crystal	functional	total energy change from the initial state [eV]
Si: the Si(001) surface with 1 Cl, 1 F and 2 H added, structure d94a53	PBEsol	-2.53
Ru: the Ru(0001) surface with 3 N and 2 H added, structure d7dfcb	PBEsol	-1.29
SiC: 4H-SiC with 1 C, 1 O and 1 P added, in charge state −1, structure 1e04e0	PBEsol	-6.45
Cu: the Cu(100) surface with 1 Cu, 1 O and 1 H added, structure 645766	PBEsol	-1.00
In2O3: In2O3 with 3 O removed, in charge state +2, structure a1f4a3	r²SCAN	-0.35
Al2O3: the α-Al2O3(0001) surface with 2 Cl and 2 H added, and 1 O removed, structure a7515f	PBEsol	0.29
SiO2: α-quartz with 3 O added, in charge state −2, structure dc149e	PBEsol	-1.05
BN: monolayer hexagonal BN with 2 N removed, structure 64fdb4	PBEsol	3.24
MoS2: monolayer MoS2 with 1 Mo and 2 S removed, structure bf73ea	PBEsol	-0.85
InP: the InP(110) surface with 2 O, 1 Si and 2 H added, structure c3f588	PBEsol	-3.61
HfO2: monoclinic HfO2 with 1 O and 4 H added, in charge state +2, structure 15ddb4	PBEsol	-0.08
GaAs: GaAs with 2 N and 1 H added, and 2 As and 1 Ga removed, in charge state −2, structure 34a7e1	PBEsol	0.13
GaN(10−10) slab with 1 extra O and 3 extra H (model 401238)	r²SCAN	-0.82
Ge: the Ge(001) surface with 1 O, 2 P and 2 H added, structure 3928f6	PBEsol	-0.71
InAs: InAs with 4 As added, in charge state +1, structure 9d4eb1	PBEsol	-1.01
InSe: monolayer InSe with 2 O and 1 H added, and 1 In and 1 Se removed, structure fe48e6	PBEsol	-0.37